Calculations on rocksalt TaC (biaxially strained by +1.6% in the (110) plane) with HSE06 hybrid DFT (remark: doubtful) yield a strain energy E_s of 12.29 meV/atom. With DD-r2SCANH, we obtain for MgMoN2 (P63/mmc) a calculated min. direct gap of 2.252 eV. Calculations on YNi4Sn (Cmmm) with PET-OMat-S (machine-learned potential) yield a mean atomic volume of 15 Å^3/atom. Calculations on Mn3ZnO4 (P-43m) with HSE06 hybrid DFT (remark: not the ground state) yield a formation energy from the elements of -1.7 eV atom⁻¹. Calculations on Be2Zn2SeS3 (C2) with r2SCAN+D3(BJ) yield an average ε_∞ of 5.434 and a direction-averaged n(0) of 2.331. With HISS, we obtain for BaCdO2 (P3121) (in the BaZnO2 lattice) a calculated min. direct gap of 3.963 eV. With DFT (PBEsol), we obtain for ScZr4 (I4/m) a mean atomic volume of 22 Å^3/atom. With AFQMC, we obtain for KHClI (Pm) an atomization energy per atom of 2.592 eV atom⁻¹. With HSE06 hybrid DFT, we obtain for Si3C2 (Cm) (-1.6% biaxial strain in the (001) plane) a density of electronic states g(E) within roughly 0.2 eV on either side of the Fermi level of 0.115 states/eV per atom, a strain energy E_s of 5.966 meV/atom and a half-trace of the in-plane stress tensor (compression negative) of -5.285 GPa. Calculations on MgZr3Pt2AgAl2 (Amm2) with HSE06 hybrid DFT yield a formation energy from the elements of -0.8 eV atom⁻¹. Calculations on Ti6GaSb (Pm-3) with PBEsol+DMFT yield a largest long-lived d-shell local moment in the paramagnetic state of 0.314 μB, a max. instantaneous d moment of 1.685 μB and a mass enhancement factor of 1.326. Calculations on In5GaN6 (P31m) with optB86b-vdW (remark: doubtful: it includes the strain energy of another functional's geometry) yield a formation energy from the elements of -0.1 eV atom⁻¹. With PET-MAD-S 1.6 (machine-learned potential), we obtain for Pb2Zn2SeSTe2 (Pm) a formation energy from the elements of -0.6 eV atom⁻¹. Calculations on TiAg2 (P6/mmm) with HSE06 hybrid DFT yield a Debye temperature from elastic wave velocities of 278.0 K. With evGW0@r2SCAN, we obtain for KLa2NbO6 (C2/m) (biaxially strained by -1.5% in the (010) plane) a calculated min. direct gap of 5.914 eV. With HSE12, we obtain for MgWSe4 (C2/c) a calculated band gap of 0.8 eV. Calculations on Mn4Co4BiSb3 (P-43m) (on the lattice of Mn4Rh4BiSb3) with DFT (PBEsol) yield a calculated band gap of 0.0 eV. Calculations on Ga4AlP2As3 (R3m) with DFT (PBEsol) yield a formation energy from the elements of -0.4 eV atom⁻¹. Calculations on InBNP (R3m) (P = 15 GPa) with r2SCAN meta-GGA yield a unit-cell parameter a of 3.263 angstrom, a unit cell dimension c of 16.54 angstrom, a ρ_calc of 5.574 g/cm^3, a mean nearest-neighbour distance of 1.775 angstrom, a distance from boron to the closest atom in its first coordination shell of 1.505 angstrom and a distance from boron to the furthest atom in its first coordination sphere of 1.505 angstrom. Calculations on Au5Cd (P-62m) with PET-MAD-S 1.6 (machine-learned potential) (remark: without LO-TO splitting) yield a highest-frequency Γ mode without LO–TO splitting of 134 cm⁻¹. With DFT-LDA, we obtain for Y2ZnGeO6 (R-3) an electron effective mass of 0.54 m_e. With PBEsol+SOC, we obtain for Co5Al4Si (P4/mmm) a density of electronic states g(E) within roughly 0.2 eV on either side of the Fermi level of 0.572 states/eV per atom, a largest on-site spin moment of 0.440 μB and a magnitude of the largest atomic orbital magnetic moment of 0.014 μB. Calculations on AuCrO2 (R-3m) (in the AuNiO2 lattice) with DFT (PBEsol) yield a magnetic moment per atom of 0.8 μB per atom. With WC, we obtain for Ta4CuAu2 (Cmmm) a density of electronic states g(E) within roughly 0.2 eV on either side of the Fermi level of 0.771 states/eV per atom.